Simulation summary

compound, symmetry, system, method, electron work function [eV]
cubic MgNbRuAl, F-43m, "(110) surface plane, d_slab = 8.8 Å", HSE06 hybrid DFT, 4.2
trigonal AgCu3Al2, P3m1, "(11-20) surface plane, d_slab = 8.2 Å", r2SCAN meta-GGA, 4.4
Y4PdZn2Al, -, "(10-10)-oriented slab, slab thickness ca. 7 Å, Miller indices {211} in the underlying cubic lattice, Sn substitution at the outermost Al positions", DFT (PBEsol), 3.3
orthorhombic PdAl3, Pnma, "(100) surface plane, d_slab = 13.4 Å", r²SCAN+D3(BJ), 4.1
tetragonal Ni3Cu, P4/mmm, "(110) surface plane, d_slab = 3.5 Å", r²SCAN+rVV10, 5.0
hexagonal Mg3RhCu2In3, P-62m, "(10-10) surface plane, d_slab = 19.7 Å", HISS, 4.1
tetragonal Ta2Mn, I4/mmm, "(001) surface plane, d_slab = 4.8 Å", HSE06 hybrid DFT, 3.9
ZrTiAg, I4mm, "(100) surface, 9.3 Å film", r2SCAN meta-GGA, 3.4
PdNiZnIn, F-43m, "(110) surface, 4.3 Å film", HSE06 hybrid DFT, 4.3
tetragonal Co2Pd2Ni, I4mm, "(110) surface plane, d_slab = 5.5 Å", HSE06 hybrid DFT, 4.6
tetragonal FeRhAl2, P4/mmm, "(110) surface plane, d_slab = 8.2 Å", DFT (PBEsol), 4.8
Hf6C3N2O, C2/m, "(100) surface, 20.5 Å film", MS-B86bl, 2.2